MgIrPtZn (space group F-43m); DFT (LDA); density of states within about 0.2 eV of the Fermi level 0.273 states/eV per atom; mean Fermi velocity 8.978 10⁵ m/s